Simulation summary

Task: estimate the HSE06+D3 result for Bi3SbSeTe5 (space group Pm) (ε_biax = +1% in the (001) plane).
Answer: theoretical energy band gap 0.51 eV

Task: estimate the AM05 result for Sc3CoGa3Ge2 (space group P-62m) (+1.5% uniaxial strain along [1-100], other dimensions held).
Answer: theoretical energy band gap 0.00 eV

Q: What does DSH give for rock-salt yttrium mononitride (space group Fm-3m)?
A: The theoretical energy band gap is 1.19 eV.
As measured, YN (Fm-3m) has a band gap of 1.5 eV.

Q: What does HSE12s give for SrFeCr2O8 (space group P-3m1) (uniaxially strained by -1% along [11-20])?
A: The theoretical energy band gap is 0.00 eV.

Task: estimate the HSE result for PbMoF6 (space group P312) (+3% uniaxial deformation along [0001], cell otherwise fixed).
Answer: theoretical energy band gap 2.13 eV

Task: estimate the GGA-PBEsol result for Mg2MnCdSeTe3 (space group Pm) (at the lattice parameters of Mg2CdHgSeTe3).
Answer: theoretical energy band gap 0.88 eV

Q: What does PBEsol+SOC give for Hf2Mn4Al3 (space group P-3m1)?
A: The theoretical energy band gap is 0.00 eV.

Task: estimate the HSE06+D3(BJ) result for Zr5SSe5Te4 (space group P3m1).
Answer: theoretical energy band gap 0.00 eV

Task: estimate the HSE result for C6H23N3NiO7Se (space group P-1).
Answer: theoretical energy band gap 4.29 eV

Task: estimate the r²SCAN result for Hf2RuPdP2 (space group Cm).
Answer: theoretical energy band gap 0.91 eV

Q: What does optB88-vdW give for C12H8N2Te4 (space group P-1)?
A: The theoretical energy band gap is 0.00 eV.

Task: estimate the HSE result for ScCr2AlO6 (space group R3).
Answer: theoretical energy band gap 4.45 eV

Task: estimate the LDA result for CaScSb2 (space group I4/mmm) (+3.6% biaxial strain in the (001) plane).
Answer: theoretical energy band gap 0.00 eV

Task: estimate the HSE06+D3(BJ) result for RuI3 (ruthenium triiodide) (space group P63/mcm) (sheared by +1.5% between the [0001] and [1-100] axes).
Answer: theoretical energy band gap 0.00 eV

Task: estimate the HSE06+D3(BJ) result for C2H6Cl5SeTa (space group Cmc21) (sheared by +2.25% between the [001] and [100] axes) (remark: doubtful: the cell may not be fully relaxed).
Answer: theoretical energy band gap 3.25 eV

Q: What does HSE give for SnSi3S8 (space group C2)?
A: The theoretical energy band gap is 3.52 eV.